First-principles data

We ran ωB97M-V//ωB97X-D3(BJ) on F⁻ formation via the gas-phase ion-pair process FeF + e → F⁻ + Fe⁺ + e (remark: not checked against measurements; a ground state's spin is unsure) and found that its E$_{th}$ (thermochemical, 0 K) is 9.23 eV.

We ran CCSD(T)//ωB97X-D3(BJ) on dissociative electron ionisation of an isolated SiH$_{2}$Br$_{2}$ molecule giving neutral SiH$_{2}$Br, Br⁺ and 2 outgoing electrons (remark: not checked against measurements) and found that its E$_{th}$ (thermochemical, 0 K) is 15.58 eV.

When the gas-phase ion-pair formation e⁻ + Ru(allyl)Cl(CO) → Ru(allyl)(CO)⁺ + Cl⁻ + e⁻ is calculated with PBE0-D3(BJ)//ωB97X-D3(BJ) (remark: not checked against measurements), the E$_{th}$ (thermochemical, 0 K) is 7.46 eV.

When e + CF3OCHF2 → F + CHF2OCF2+ + 2e (dissociative ionization, gas phase) (parent molecule: difluoromethyl trifluoromethyl ether) is calculated with CCSD(T)//ωB97X-D3(BJ), the E$_{th}$ (thermochemical, 0 K) is 13.26 eV.

We ran ωB97M-V//ωB97X-D3(BJ) on dissociative electron capture by gaseous SnH(NH$_{2}$) to form the SnH⁻ anion and neutral NH$_{2}$ (remark: not checked against measurements) and found that its E$_{th}$ (thermochemical, 0 K) is 2.09 eV.

We ran ωB97M-V//ωB97X-D3(BJ) on the gas-phase dissociative electron attachment e⁻ + Hf(OEt)3 → Hf(OEt)2 + OEt⁻ (remark: not checked against measurements) and found that its E$_{th}$ (thermochemical, 0 K) is 3.17 eV.

When gas-phase PF$_{3}$⁺ formation via e⁻ + Ru(CO)(PF$_{3}$) → Ru(CO) + PF$_{3}$⁺ + 2e⁻ is calculated with ωB97M-V//ωB97X-D3(BJ) (remark: not checked against measurements; a ground state's spin is unsure), the E$_{th}$ (thermochemical, 0 K) is 12.90 eV.

We ran B2GP-PLYP-D3(BJ)//ωB97X-D3(BJ) on the gas-phase dissociative electron attachment e⁻ + AlCl2(NHtBu) → AlCl2⁻ + NHtBu (remark: not checked against measurements) and found that its E$_{th}$ (thermochemical, 0 K) is 2.06 eV.

We ran B2GP-PLYP-D3(BJ)//ωB97X-D3(BJ) on the gas-phase dissociative ionization e⁻ + iBu → C3H6 + CH3⁺ + 2 e⁻ (parent molecule: isobutyl radical) (remark: not checked against measurements) and found that its E$_{th}$ (thermochemical, 0 K) is 10.65 eV.

We ran B2GP-PLYP-D3(BJ)//ωB97X-D3(BJ) on the electron-induced dipolar dissociation of gaseous PbI$_{4}$ into I⁻ and rearranged PbI$_{3}$⁺ (remark: not checked against measurements) and found that its E$_{th}$ (thermochemical, 0 K) is 6.39 eV.

We ran ωB97M-V//ωB97X-D3(BJ) on the gas-phase dissociative electron attachment e⁻ + Y(EtCp)3 → Y(EtCp)2 + EtCp⁻ (remark: not checked against measurements) and found that its E$_{th}$ (thermochemical, 0 K) is 2.49 eV.

When the gas-phase dissociative ionization e⁻ + MoCl5(NHMe2) → MoCl4(NHMe2)⁺ + Cl + 2 e⁻ is calculated with PBE0-D3(BJ)//ωB97X-D3(BJ) (remark: not checked against measurements), the E$_{th}$ (thermochemical, 0 K) is 9.91 eV.

When the electron-impact fragmentation of SbH$_{2}$F gas into the cation SbHF⁺ and the atomic anion H⁻ is calculated with B2GP-PLYP-D3(BJ)//ωB97X-D3(BJ) (remark: not checked against measurements), the E$_{th}$ (thermochemical, 0 K) is 10.78 eV.

When the gas-phase dissociative ionization e⁻ + IrCp(CO)(N2) → IrCp(CO)⁺ + N2 + 2 e⁻ is calculated with PBE0-D3(BJ)//ωB97X-D3(BJ) (remark: not checked against measurements), the E$_{th}$ (thermochemical, 0 K) is 8.44 eV.

We ran B2GP-PLYP-D3(BJ)//ωB97X-D3(BJ) on the gas-phase dissociative electron attachment e⁻ + OMCTS → C7H21O4Si4 (SMILES C[Si]1O[Si](C)(C)O[Si](C)(C)O[Si](C)(C)O1) + CH3⁻ (parent molecule: octamethylcyclotetrasiloxane) (remark: not checked against measurements) and found that its E$_{th}$ (thermochemical, 0 K) is 4.07 eV.

When the gas-phase ion-pair formation e⁻ + W(OMe) → W⁺ + OCH3⁻ + e⁻ is calculated with r2SCAN-D4//ωB97X-D3(BJ) (remark: not checked against measurements; a ground state's spin is unsure), the E$_{th}$ (thermochemical, 0 K) is 10.02 eV.

We ran B2GP-PLYP-D3(BJ)//ωB97X-D3(BJ) on the gas-phase dissociative electron attachment e⁻ + RuEt → Ru + C2H5⁻ (remark: not checked against measurements; a species has a lower, rearranged form; an atom's spin-orbit lowering may be too small) and found that its E$_{th}$ (thermochemical, 0 K) is 2.43 eV.

When the gas-phase dissociative electron attachment e⁻ + 1-C4H8 → C2H5 + C2H3⁻ (parent molecule: 1-butene) is calculated with ωB97M-V//ωB97X-D3(BJ) (remark: not checked against measurements), the E$_{th}$ (thermochemical, 0 K) is 3.54 eV.

We ran ωB97M-V//ωB97X-D3(BJ) on the gas-phase ion-pair formation e⁻ + MoCl4(NEtMe) → MoCl4⁻ + NEtMe⁺ (rearranged) + e⁻ (remark: not checked against measurements; far from the other functionals) and found that its E$_{th}$ (thermochemical, 0 K) is 3.97 eV.

When the gas-phase dissociative ionization e⁻ + GeF4(SMe2) → GeF4⁺ + Me2S + 2 e⁻ is calculated with B2GP-PLYP-D3(BJ)//ωB97X-D3(BJ) (remark: not checked against measurements), the E$_{th}$ (thermochemical, 0 K) is 15.40 eV.

We ran B2GP-PLYP-D3(BJ)//ωB97X-D3(BJ) on dissociative electron attachment to gas-phase IrClBr$_{3}$ yielding Cl⁻ and IrBr$_{3}$ (remark: not checked against measurements; a ground state's spin is unsure) and found that its E$_{th}$ (thermochemical, 0 K) is -1.11 eV.

We ran CCSD(T)//ωB97X-D3(BJ) on the gas-phase dissociative electron attachment e⁻ + SiH3(dmp) → SiH3 + dmp⁻ (dmp: 3-dimethylaminopropyl) (remark: not checked against measurements) and found that its E$_{th}$ (thermochemical, 0 K) is 3.59 eV.

When the gas-phase dissociative ionization e⁻ + TaCl4(OtBu) → TaCl3(OtBu)⁺ + Cl + 2 e⁻ is calculated with ωB97M-V//ωB97X-D3(BJ) (remark: not checked against measurements), the E$_{th}$ (thermochemical, 0 K) is 10.12 eV.

We ran PBE0-D3(BJ)//ωB97X-D3(BJ) on the gas-phase dissociative ionization e⁻ + WCl5(PMe3) → WCl5⁺ + PMe3 + 2 e⁻ (remark: not checked against measurements) and found that its E$_{th}$ (thermochemical, 0 K) is 10.19 eV.